DFT results

Calculations on AlGeTe (R-3m) (at 300 K) with r2SCAN+rVV10 yield a frequency below which heat is carried (50%) of 53 cm-1 and a frequency below which heat is carried (90%) of 97 cm-1. Calculations on AgCrSnSe₂S₂ (No. 44) (T = 600 K) with r2SCAN yield a frequency below which heat is carried (50%) of 32 cm-1 and a frequency below which heat is carried (90%) of 94 cm-1. With r2SCAN, we obtain for Mg₂ZnF₆ (No. 58) (T = 300 K) a frequency below which heat is carried (50%) of 67 cm-1 and a frequency below which heat is carried (90%) of 219 cm-1. Calculations on HoAsSe (No. 62) (T = 600 K) with r2SCAN yield a frequency below which heat is carried (50%) of 76 cm-1 and a frequency below which heat is carried (90%) of 142 cm-1. With r2SCAN+rVV10, we obtain for Cd₃Se₂S (No. 9) (T = 300 K) a frequency below which heat is carried (50%) of 26 cm-1 and a frequency below which heat is carried (90%) of 54 cm-1. With r2SCAN+rVV10, we obtain for InSbSe (No. 8) (T = 600 K) a frequency below which heat is carried (50%) of 31 cm-1 and a frequency below which heat is carried (90%) of 68 cm-1. With r2SCAN+U, we obtain for Cs₂LiMnO₄ (No. 36) (T = 300 K) a frequency below which heat is carried (50%) of 33 cm-1 and a frequency below which heat is carried (90%) of 152 cm-1. Calculations on PdPtS₂ (No. 53) (T = 300 K) with r2SCAN yield a frequency below which heat is carried (50%) of 58 cm-1 and a frequency below which heat is carried (90%) of 112 cm-1. Calculations on CaPtIrO₆ (No. 163) (T = 600 K) with r2SCAN yield a frequency below which heat is carried (50%) of 88 cm-1 and a frequency below which heat is carried (90%) of 155 cm-1. Calculations on Sr₂Al₂SiO₇ (No. 4) (T = 600 K) with r2SCAN yield a frequency below which heat is carried (50%) of 57 cm-1 and a frequency below which heat is carried (90%) of 348 cm-1. With r2SCAN+U, we obtain for CuCoAlO4 (P4122) (at 300 K) a frequency below which heat is carried (50%) of 83 cm-1 and a frequency below which heat is carried (90%) of 144 cm-1. With r2SCAN, we obtain for CuCr5Se8 (F-43m) (at 600 K) a frequency below which heat is carried (50%) of 44 cm-1 and a frequency below which heat is carried (90%) of 92 cm-1. With r2SCAN+U, we obtain for CaCr2O4 (Pmmn) (at 300 K) a frequency below which heat is carried (50%) of 90 cm-1 and a frequency below which heat is carried (90%) of 242 cm-1. Calculations on Ga₂SeS₂ (No. 9) (T = 600 K) with r2SCAN yield a frequency below which heat is carried (50%) of 39 cm-1 and a frequency below which heat is carried (90%) of 76 cm-1. Calculations on NiMnF₆ (No. 148) (T = 600 K) with r2SCAN+U yield a frequency below which heat is carried (50%) of 71 cm-1 and a frequency below which heat is carried (90%) of 175 cm-1. Calculations on scheelite lutetium orthovanadate (T = 600 K) with r2SCAN yield a frequency below which heat is carried (50%) of 64 cm-1 and a frequency below which heat is carried (90%) of 316 cm-1. With r2SCAN, we obtain for chalcopyrite BeGeAs₂ (T = 600 K) a frequency below which heat is carried (50%) of 57 cm-1 and a frequency below which heat is carried (90%) of 132 cm-1. Calculations on LaSeF (P63/mmc) (at 600 K) with r2SCAN yield a frequency below which heat is carried (50%) of 75 cm-1 and a frequency below which heat is carried (90%) of 130 cm-1. Calculations on BaCuO₂(O₂) (No. 2) (T = 300 K) with r2SCAN yield a frequency below which heat is carried (50%) of 38 cm-1 and a frequency below which heat is carried (90%) of 101 cm-1. With r2SCAN, we obtain for SrCa₄O₅ (No. 12) (T = 300 K) a frequency below which heat is carried (50%) of 87 cm-1 and a frequency below which heat is carried (90%) of 235 cm-1. With r2SCAN, we obtain for ZrGeO4 (I41/amd) (at 600 K) a frequency below which heat is carried (50%) of 99 cm-1 and a frequency below which heat is carried (90%) of 273 cm-1. Calculations on weberite-type La₃NbO₇ (No. 62) (T = 300 K) with r2SCAN yield a frequency below which heat is carried (50%) of 59 cm-1 and a frequency below which heat is carried (90%) of 283 cm-1. Calculations on Be₂GeSiP₄ (No. 82) (T = 300 K) with r2SCAN yield a frequency below which heat is carried (50%) of 70 cm-1 and a frequency below which heat is carried (90%) of 174 cm-1. With r2SCAN+rVV10, we obtain for KLiThSe₃ (No. 63) (T = 300 K) a frequency below which heat is carried (50%) of 40 cm-1 and a frequency below which heat is carried (90%) of 126 cm-1.